Calculated properties

Within r²SCAN+rVV10, a C atom (in a molecule with no bond to the surface; bonded to 3 H and Si; one of 3 alike) of intact adsorbed SiMe3(OEt) on hydroxylated α-cristobalite SiO2(101) (single silanols, 4.9 OH/nm²) (coverage 0.61 per nm²) is found to have a bonded C–H distance of 1.09 Å, a bonded C–Si distance of 1.86 Å and a height above the topmost non-hydrogen atom of the adsorbate-free surface of 1.9 Å.